Calculated properties

compound; symmetry; case; functional; average outward displacement of the defect's nearest neighbors [angstrom]; largest host-atom relaxation distance [angstrom]
NdH2O2Cl; P21/m, monoclinic; neutral oxygen monovacancy (site 1 of 2), 24-atom supercell; PBEsol; -1.076; 1.076
PbBi2S4; R-3m, rhombohedral; neutral bismuth monovacancy, 28-atom supercell; r2SCAN+rVV10; 0.139; 0.284
MnFeNi14; P4/mmm, tetragonal; neutral nickel monovacancy (site 1 of 5), 32-atom supercell; PBEsol; -0.023; 0.031
NaAuGe; Imm2, orthorhombic; neutral sodium monovacancy (site 2 of 2), 24-atom supercell; r2SCAN; -0.024; 0.080
Ag2HgGeS2Se2; C2, monoclinic; neutral antisite selenium on the sulfur sublattice, 32-atom supercell; HSE06; 0.098; 0.185
Sc4InBiO; P21/m, monoclinic; neutral scandium monovacancy (site 3 of 3), 28-atom supercell; r2SCAN; 0.074; 0.273
Rb2TaSCl5; I4mm, tetragonal; neutral rubidium monovacancy, 36-atom supercell; r2SCAN; 0.039; 0.139
Cd5Zn3S7Se; P3m1, trigonal; neutral antisite selenium on the sulfur sublattice (site 7 of 7), 48-atom supercell; r2SCAN; 0.088; 0.092
Sn2Si5; C2/m, monoclinic; neutral silicon monovacancy (site 2 of 5), 42-atom supercell; r2SCAN; -0.536; 1.770
Cs2N3Br; P4/mbm, tetragonal; neutral nitrogen monovacancy (2-fold site), 24-atom supercell; r2SCAN; -0.590; 0.590
Pd2ZnIn; P4/mmm, tetragonal; neutral antisite indium on the palladium sublattice, 32-atom supercell; r2SCAN; 0.045; 0.178
Cd3Zn5Se8; Pmm2, orthorhombic; neutral zinc monovacancy (site 1 of 5), 32-atom supercell; r2SCAN; -0.093; 0.145
AgI; P63mc, hexagonal; neutral silver monovacancy (site 2 of 2), 32-atom supercell; r2SCAN+D3(BJ); -0.100; 0.163
Ba3CaSe4; P4/mmm, tetragonal; neutral calcium monovacancy, 32-atom supercell; r2SCAN; 0.294; 0.316
HfZrSn; Pnma, orthorhombic; neutral antisite hafnium on the tin sublattice, 24-atom supercell; r2SCAN; 0.022; 0.211
Na2CdSnBr6; R3, rhombohedral; neutral bromine monovacancy (site 2 of 2), 30-atom supercell; HSE06; 0.150; 0.669